At the r²SCAN level, Hf2GeSb3 (space group P-4m2) shows an average net Bader charge per Hf atom of 1.50 e, an average net Bader charge per Ge atom of -0.61 e and an average net Bader charge per Sb atom of -0.80 e.